{"compound": "Nb3AuN", "space_group": "R-3m, no. 166", "system": "Al_Au, 1 in 7", "method": "r²SCAN", "a-axis length [Å]": 5.992, "unit cell dimension c [Å]": 7.352, "average of the 12 shortest interatomic distances from the doping site [Å]": 2.973, "change in average atomic volume [%]": -0.105}
{"compound": "Cs2CaI4", "space_group": "I4/mmm, no. 139", "method": "optB88-vdW", "theoretical widest band gap in the vicinity of the Fermi level [eV]": 3.700, "theoretical E_gap (HOMO-LUMO) [eV]": 3.700}
{"compound": "HfZr2N", "space_group": "R-3m", "system": "(11-20) surface, 8.0 Å film", "method": "LDA", "theoretical band-gap energy [eV]": 0.00}
{"compound": "NbMo11Al4", "space_group": "Amm2, no. 38", "system": "Nb_Mo^0 (site 1 of 6), 32-atom cell, from the pure elements", "method": "PET-OMAD-S (machine-learned potential)", "formation energy E_f [eV]": 0.08}